When the (100) surface of TiTaCu [P4/nmm] (4.8 Å film) is calculated with HSE06 hybrid DFT, the computed VBM–CBM gap is 0.00 eV.

When Ir2P3N [P21] is calculated with AM05, the conduction-band effective mass is 1.57 mₑ.

We ran r2SCAN meta-GGA on Ir3RuCa2Si4 [P-4m2] and found that its N(E) within ~0.4 eV of E_F is 0.431 states/eV per atom.

We ran HSE06 hybrid DFT on a neutral V interstitial in Ag3VS3Se [R3m] (32-atom cell, from the pure elements) (remark: doubtful: it includes the strain energy of another functional's geometry) and found that its ΔE_f is -0.59 eV.

When a 2D form of MoTaS3Te [P2/m] (1 layer thick) is calculated with MS0 (remark: doubtful: it includes the strain energy of another functional's geometry), the heat of formation is -0.74 eV per atom.

When iodine incorporated on the sulfur sublattice (site 1 of 3) in ZnCu2SiS4 [Pmn21] (6.25% I-doped) is calculated with HSE06 hybrid DFT, the length of lattice vector a is 7.386 Å, the b-axis lattice constant is 6.622 Å, the c-axis lattice parameter is 6.219 Å, the average distance from the impurity site to the 4 nearest atoms is 2.690 Å and the change in cell volume per atom is 3.731 %.

When TiNiSnS3 [P21/m] is calculated with rVV10, the lowest ω_opt(Γ) (< 0 if imaginary) is 36.03 cm-1.

We ran r2SCAN meta-GGA on a neutral Al-on-Cr antisite in TiCrAlC [P-6m2] (32-atom cell) (remark: doubtful) and found that its N(E) within ~0.4 eV of E_F is 0.406 states/eV per atom, its spin polarisation near the Fermi level is 5.04 %, its net μ_spin per cell is 5.751 Bohr magnetons and its highest spin moment of any atom is 1.713 Bohr magnetons.